[r2SCAN+rVV10] Sb₂Se₃(100) with a TaP(001) overlayer (remark: this method failed a lab check: work of separation): work of interfacial separation = 1.20 J m⁻²
[r2SCAN+rVV10] Al₄C₃(0001) with a Ba₃Nb₂O₈(0001) overlayer: work of interfacial separation = 0.65 J m⁻², minimum interfacial distance = 1.96 Å, interfacial dipole = -2.88 eV
[r2SCAN+rVV10] PdSi(101) with a NbP(001) overlayer (remark: the work of separation and contact potential missed their lab checks): work of interfacial separation = 2.33 J m⁻², work function difference (NbP minus PdSi) = -0.29 eV
[r2SCAN+rVV10] CdSnAs₂(110) with a SiO₂(100) (I4̄2d) overlayer: work of interfacial separation = 0.59 J m⁻², interfacial dipole = 0.80 eV
[r2SCAN+rVV10] NbAs(001) with a Hf₃Al₃C₅(0001) overlayer (remark: the work of separation and contact potential missed their lab checks): work of interfacial separation = 1.89 J m⁻², work function difference (Hf₃Al₃C₅ minus NbAs) = -1.66 eV
[r2SCAN+rVV10] Ti(0001)/orthorhombic perovskite-type NaTaO₃(010) (remark: the interface didn't stay intact; this method failed its lab check): work of separation (WoS) = 1.77 J m⁻², work of adhesion Wad (at most 2γ_metal) = 1.77 J m⁻², equilibrium wetting angle θeq = 103 °
[r2SCAN+rVV10] MgGeP₂(101) with an AgAlSe₂(101) overlayer, fit 2: work of separation (WoS) = 0.87 J m⁻², interfacial dipole = 0.53 eV
[r2SCAN+rVV10] cubic C(110) with a Cs₂GeF₆(110) overlayer: work of interfacial separation = 0.23 J m⁻², interfacial dipole = 0.05 eV
[r2SCAN+rVV10] SiO₂(100) (I4̄2d) with a CaCl₂(110) overlayer: work of interfacial separation = 0.60 J m⁻², interfacial dipole = 0.64 eV
[r2SCAN+rVV10] Fm-3m TiC(100) on I41md NbAs(001) (remark: the work of separation and contact potential missed their lab checks): work of interfacial separation = 1.58 J m⁻², work function difference (TiC minus NbAs) = 0.20 eV
[r2SCAN+rVV10] Nb(110)/lithium niobate-type LiTaO₃(112̄0) (remark: this method failed a lab check: a work of adhesion's change between two substrates): work of separation (WoS) = 2.07 J m⁻², work of adhesion Wad (at most 2γ_metal) = 2.07 J m⁻², equilibrium wetting angle θeq = 100 °
[r2SCAN+rVV10] Cu₃PSe₄(110) with a BaAu₂O₄(100) overlayer: work of interfacial separation = 1.35 J m⁻², minimum interfacial distance = 1.66 Å, interfacial dipole = 0.55 eV
[r2SCAN+rVV10] FeS₂(100) with an AlInP₂(001) [zincblende (100)] overlayer: work of interfacial separation = 1.48 J m⁻², minimum interfacial distance = 2.42 Å, interfacial dipole = -0.16 eV
[r2SCAN+rVV10] I41md TaP(001) on F-43m CdTe(100) (remark: this method failed a lab check: work of separation): work of interfacial separation = 1.01 J m⁻²
[r2SCAN+rVV10] cubic ZrO₂(111) with an AlN(0001)A overlayer: work of interfacial separation = 3.11 J m⁻², minimum interfacial distance = 1.71 Å, interfacial dipole = 1.18 eV
[r2SCAN+rVV10] Pt(111) on TiO2(110) (rutile structure) (remark: this method failed a lab check: a work of adhesion's change between two substrates): work of separation (WoS) = 0.69 J m⁻², work of adhesion Wad (at most 2γ_metal) = 0.69 J m⁻², equilibrium wetting angle θeq = 132 °
[r2SCAN+rVV10] Ag(111) with a Mo₂C(010) overlayer: work of interfacial separation = 2.66 J m⁻², minimum interfacial distance = 2.24 Å, work function difference (Mo₂C minus Ag) = -0.36 eV
[r2SCAN+rVV10] K₂SO₄(001) with a Cu₃TaS₄(110) overlayer: work of interfacial separation = 0.57 J m⁻², interfacial dipole = 3.81 eV
[r2SCAN+rVV10] SiO₂(100) (I4̄2d) with a La₂SiO₅(101̄) overlayer: work of interfacial separation = 1.26 J m⁻², interfacial dipole = -0.94 eV
[r2SCAN+rVV10] Cd(0001)/ζ-Fe2N-type Mo₂C(101): work of separation (WoS) = 1.96 J m⁻², work of adhesion Wad (at most 2γ_metal) = 0.92 J m⁻², equilibrium wetting angle θeq = 0 °
[r2SCAN+rVV10] P4/nmm ZrSiS(001) on P3221 SiO2(01-11) (remark: this method failed a lab check: work of separation): work of interfacial separation = 0.37 J m⁻²
[r2SCAN+rVV10] Fd-3m MgSc2S4(100) on I4/mmm Ba2HfS4(001): work of interfacial separation = 0.70 J m⁻²
[r2SCAN+rVV10] InGaAs₂(100) [zincblende (110)] with a Sc₄C₃(110) overlayer: work of interfacial separation = 1.95 J m⁻²
[r2SCAN+rVV10] PbSe(100) with a NbAs(001) overlayer (remark: this method failed a lab check: work of separation): work of interfacial separation = 0.63 J m⁻²